| Formula | Symmetry | Case | Method | Remark | Result | expt. |
|---|---|---|---|---|---|---|
| Ni2YB2 | C2/c, no. 15 | - | DFT (LDA) | doubtful: it includes the strain energy of another functional's geometry | formation energy per atom -0.6 eV per atom | - |
| K2AlInO4 | P2/m | - | DFT-PBEsol | - | B_0 111 GPa | - |
| Ti2ZrHfN2 | Pm, no. 6 | - | PET-MAD-S 1.6 (machine-learned potential) | - | volume per atom 14 Å³/atom | - |
| In2AuPt5 | I4/mmm, no. 139 | - | DFT (r2SCAN) | doubtful: the average over energy may be far from the value at the Fermi level itself, and can even change the other way | DOS near E_F (about ±0.2 eV) 0.516 states/eV per atom | - |
| VNbN2 | Imm2, no. 44 | uniaxial strain ε = -1.2% along [001] | SevenNet-l3i5 (machine-learned potential) | - | E(ε) − E(0) 1.124 meV/atom; σ_uniaxial (tensile > 0) -3.000 GPa | - |
| GaIn3P3Sb | R3m, no. 160 | uniaxial strain ∥ [1-100]: +3%, transverse dimensions constant | DFT (r2SCAN) | - | average distance from each atom to its closest neighbor 2.533 Å; shortest Sb–neighbor distance in the first coordination shell 2.632 Å; maximum first-shell bond length around antimony 2.848 Å | - |
| Mo2PtPd3 | Pmm2 | - | DFT-PBEsol | - | formation energy per atom -0.2 eV per atom | - |
| ZnRb2GeS4 | I-42m, no. 121 | in the unit cell of Rb2ZnGeSe4 | DFT (LDA) | - | minimum optical phonon frequency ω_min at the Γ point (imaginary modes negative) 36.68 cm^-1 | - |
| MoMgO4 | Cmcm, no. 63 | - | r²SCAN+rVV10 | - | formation energy per atom -2.5 eV per atom | MoMgO4 (C2/m): formation enthalpy = -2.384 eV/atom (298 K) |
| GaV | Cmcm, no. 63 | (001) in-plane biaxial strain of -0.75% | r²SCAN+SOC | - | volume per atom 14 Å³/atom | - |
| BaSrZn4In2Ga2 | Amm2 | on the lattice of BaSrMg4In2Ga2 | r²SCAN+rVV10+SOC | - | calculated electronic band gap 0.0 eV | - |
| Pb2Y5O12 | C2/m, no. 12 | - | DFT-PBEsol | - | formation energy per atom -2.6 eV per atom | - |
| orthorhombic Ga2Se3 | Imm2, no. 44 | - | PBE0 | - | calculated electronic band gap 2.2 eV | Ga2Se3 (phase not stated): band gap = 1.98 eV |
| SrBaNI | P-3m1 | - | PET-MAD-S 1.6 (machine-learned potential) | - | volume per atom 29 Å³/atom | - |
| Sc2O2IBr | C2/m | - | N12 | doubtful: it includes the strain energy of another functional's geometry | formation energy per atom -2.6 eV per atom | - |
| Cd5Y | F-43m, no. 216 | - | WC | - | DOS near E_F (about ±0.2 eV) 0.476 states/eV per atom | - |
| Pt2Ge2TeS | P21 | - | DFT-PBEsol | - | G_Hill 71.14 GPa; Young's modulus (Voigt–Reuss–Hill average) 181.6 GPa; ω_max(Γ) of the simulation cell 296.7 cm^-1; ΔH_mix relative to PtGeTe (P213) and PtGeS (P213) 64.89 meV/atom; ν_H 0.277; polycrystalline longitudinal elastic wave velocity v_l 4.732 km s⁻¹ | - |
| LaYMo2N6 | Amm2 | -2.25% biaxial strain in the (010) plane, other dimensions held | SevenNet-0 (machine-learned potential) | - | E(ε) − E(0) 11.60 meV/atom; direction-averaged in-plane stress σ_ip (positive for tension) -5.962 GPa | - |
| PbMg3K2P4 | C222, no. 21 | - | DFT-PBEsol | - | B_0 24 GPa | - |
| TiZnAg2S3Te | Cm, no. 8 | - | DFT-PBEsol | - | G_Hill 13.29 GPa; Young's modulus (Voigt–Reuss–Hill average) 37.04 GPa; ν_H 0.394; polycrystalline longitudinal elastic wave velocity v_l 3.875 km s⁻¹; polycrystalline transverse sound velocity 1.621 km s⁻¹ | - |
| AuSr2Sb | P4/mmm, no. 123 | - | vdW-DF3-opt2 | - | B_0 42 GPa | - |
| Ti5NbC6 | P-3m1, no. 164 | uniaxial strain ε = +3% along [0001] | GFN1-xTB (tight binding) | - | volume per atom 9 Å³/atom | - |
| Li2CdZnP2 | R3m | - | DFT (LDA) | - | formation energy per atom -0.5 eV per atom | - |
| Al2Ca2Se5 | P-3m1, no. 164 | (0001) in-plane biaxial strain of +1.5% | r²SCAN+D3(BJ) | without LO-TO splitting | highest-frequency Γ mode without LO–TO splitting 469 cm^-1 | - |
| RuTi3CN | Imm2, no. 44 | - | DFT-PBEsol | - | B_0 187 GPa | - |
| spinel Al2MgSe4 | - | - | AM05 | - | calculated electronic band gap 1.8 eV | - |
| 2H-CuYO2 | P6_3/mmc, no. 194 | (0001) in-plane biaxial strain of +0.5% | AM05 | - | volume per atom 15 Å³/atom | - |
| Pt2Ti2S7Te | Cm, no. 8 | - | MACE-MPA-0+D3(BJ) (machine-learned potential) | - | volume per atom 20 Å³/atom | - |
| Heusler AlNi2Ta | - | (001) in-plane biaxial strain of +1% | DFT (r2SCAN) | - | volume per atom 13 Å³/atom | - |
| AuLa3N3 | P4/mmm, no. 123 | - | PET-OMat-S (machine-learned potential) | - | volume per atom 19 Å³/atom | - |
| TiVGe | Pmmn | - | DFT-PBEsol | - | polycrystalline longitudinal elastic wave velocity v_l 6.170 km s⁻¹; polycrystalline transverse sound velocity 3.092 km s⁻¹; elastic Debye temperature θ_D 422.2 K | - |
| Ag2NiGd3 | P4/mmm, no. 123 | - | DFT-PBEsol | - | mass per unit volume 9.442 g/cc; average distance from each atom to its closest neighbor 3.022 Å; lattice parameter a 3.478 Å; c-axis lattice parameter 10.85 Å; mean distance between the Gd site and its first-shell neighbors 3.228 Å | - |